Calculated properties

Task: estimate the HISS result for oxygen vacancy near the a-Al2O3/a-SiO2 interface (within non-crystalline SiO2, 0.5 Å from interface no. 1) (remark: one site in one model; a metastable level in HSE06; includes a wider rearrangement of the stack; the same calculation in HSE06 missed its lab check).
Answer: E_t − E_v (+2/+1), a-Al2O3 4.22 eV